Calculated properties

* gaseous GaH2(OH), name: dihydrido(hydroxo)gallium: ωB97X-D3(BJ) ZPVE 0.737 eV, lowest harmonic vibrational frequency 487 cm-1, largest harmonic wavenumber 3910 cm-1
* Au (single atom) / free-standing 1L h-BN with tetravacancy (1 N + 3 adjacent atoms missing), relaxed adsorbed position, 68 atoms per periodic cell of the sheet: HSE06+rVV10 on r2SCAN+rVV10 geometries ε$_{HOMO}$ relative to E$_{vac}$ on the atom's side -6.60 eV, bottom empty electronic level, measured from the vacuum level on the side where the atom sits -4.89 eV
* gas-phase ion-pair formation e⁻ + VO(OMe) → V(OMe)⁺ + O⁻ + e⁻: ωB97M-V//ωB97X-D3(BJ) (remark: not checked against measurements; unsure, as CCSD(T) disagrees) 0 K thermochemical limit for the reaction 11.30 eV
* tetragonal ordered Ge$_{0.25}$Si$_{0.75}$ (P$\bar{4}$m2), W atom occupying a Si lattice site (W$_\text{Si}$), ordered alloy, Wyckoff position 1c with 4 Si neighbors at an average distance of 2.36 Å, chemical potentials of the pure elements: r2SCAN with HSE06 band edges (remark: not checked against measurements) E$_{form}$ (E$_{F}$ at midgap) 3.48 eV, ground-state defect charge for E$_{F}$ − E$_{V}$ = E$_{g}$/2 0.00 e
* Mo(CO)2 adsorbed on N-precovered Mo(110) with 10.7 N atoms per nm², slab area 1.12 × 10⁻¹⁴ cm² per cell: RPBE//rev-vdW-DF2 (remark: the same calculation in rev-vdW-DF2 missed its lab check on clean surfaces; the surface itself rearranges; the layer has a lower arrangement that the search missed) formation energy w.r.t. Mo(s) + CH$_{4}$(g) + H$_{2}$O(g) + H$_{2}$(g) 4.08 eV, change in adsorption energy relative to the clean surface (positive = weaker binding) 1.05 eV
* rhombohedral IGZO (ZnInGaO$_{4}$) (R3m), Mg atom occupying a Ga lattice site (Mg$_\text{Ga}$), ordered structure, charge state -1, phonon-carrier scattering neglected, defect concentration 1×10²⁰ cm⁻³, directionally averaged: r2SCAN + T-matrix and Boltzmann transport (remark: this method missed its lab check on dopants that give free carriers; the defect's scattering is probably a little low; the real, disordered material conducts heat much less well) κ$_{L}$ at 200 K 40.8 W m⁻¹ K⁻¹, κ$_{L}$ at 400 K 16.7 W m⁻¹ K⁻¹, κ$_{L}$ at 600 K 10.6 W m⁻¹ K⁻¹
* interstitial O in amorphous In-Ga-Zn oxide (In:Ga:Zn = 3:1:1), at a site where it rests at charge 0 as a peroxide ion, with O bonded to Zn at 1.96 Å, In at 2.22 Å, In at 2.26 Å, and O bonded to Ga at 2.03 Å, Zn at 2.05 Å, In at 2.59 Å: DFT-r2SCAN (remark: a learned potential made the glass; not checked against measurements, and a related check on crystals missed; one site in one model) trap level E$_{t}$ − E$_{v}$ (2−/0) 0.51 eV
* cleavage of chlorine from surface-bound SiBrCl, with SiBr and Cl both staying adsorbed, on tetragonal MoSi$_{2}$(112) terminated by silicon: harmonic transition-state theory on RPBE//rev-vdW-DF2 log10 of the rate constant of the forward reaction in s⁻¹ at 200 °C 9.3, log10 of the rate constant of the forward reaction in s⁻¹ at 300 °C 9.9, log10 of the rate constant of the forward reaction in s⁻¹ at 400 °C 10.3
* dissociation of HfI$_{2}$ into HfI and I in the gas phase: PBE0-D3(BJ)//ωB97X-D3(BJ) (remark: not checked against measurements; includes a large, rough spin-orbit shift) dissociation energy at 0 K 3.87 eV
* non-crystalline SiO$_{2}$ with 4.1 surface OH groups per square nanometer, inhibitor layer of HCOOH (bound by HCOOH + OH* → CHO2* + H2O), in-plane cell area 1.45 nm²: ωB97M-V//r2SCAN+rVV10 (remark: r2SCAN+rVV10 missed its lab check on layers' densities and losses; one patch of a glass that a learned potential made; the full layer is unfavourable at 200 °C and 100 Pa; the slab has a lower form) ΔE per molecule added, θ = 3.4 → 4.1 nm⁻² 0.39 eV
* 4H-SiC (P63mc), Sn on C's site, 4H polytype, hexagonal (h) C site, charge +2: DFT-PBEsol (remark: rough, as its electronic state depends on the k-points; the force constants are rough; sensitive to a small gap between the defect's levels) on-site force constant of Sn along the softest direction 11.6 eV/Å², intermediate principal value of the onsite force-constant tensor Φ$_{ii}$ of the tin atom 21.5 eV/Å², largest eigenvalue of the on-site force-constant matrix of Sn 24.0 eV/Å²
* In$_{2}$S$_{3}$ monolayer (α-In$_{2}$Se$_{3}$ prototype), +2% in-plane biaxial strain, coherent polarization reversal, lattice parameters held fixed: HSE06 on r2SCAN+rVV10 geometries (remark: not checked against measurements; not at this method's own saddle) switching barrier 104.43 meV per 5-atom cell